| Formula | Symmetry | Functional | Remark | Result |
|---|---|---|---|---|
| CO2 | P42/mnm | LAK | doubtful | hole mass (harmonic mean over directions) 2.922 m_e |
| CrSO4 | C2/c | LC-ωPBE | - | largest spin moment on one atom 3.687 μB; median energy of the optical transitions 20.39 eV |